Simulation summary

We ran DFT-PBEsol on the (11-20) face of Ta2Nb2CN in P3m1, No. 156 (7.8 Å thick layer) and found that its surface energy σ is 3.31 J/m^2.
We ran DFT-PBEsol on ZrPt6Ag in P4/mmm, No. 123 and found that its DOS within ~0.4 eV of EF is 0.788 states/eV per atom.
When Y2VRh3 in R-3m is calculated with optPBE-vdW, the volume is 18.0 Å³/atom.
When a neutral uranium vacancy (V_U) in URh2Si2 in Fmmm, No. 69 (30-atom supercell, referenced to the pure elements) is calculated with DFT-PBEsol, the E_f is 3.07 eV.
When the (100) surface of InAu2Sb in Pmmn (6.5 Å film) is calculated with DFT (LDA), the DOS within ~0.2 eV of EF is 0.365 states/eV per atom.
We ran DFT-PBEsol on a (111) film of Y2Ni6B (about 9 Å thick (on the ordered crystal's own axes), with Er for the outermost Y) and found that its total magnetic moment per atom is 0.30 Bohr magnetons per atom.
We ran hybrid DFT (HSE06) on SnGe4Si in I-4m2 and found that its volume is 24.2 Å³/atom.
We ran mBEEF on the (10-10) surface of CaPt2In in P63/mmc (11.8 Å film) and found that its DOS within ~0.2 eV of EF is 0.378 states/eV per atom.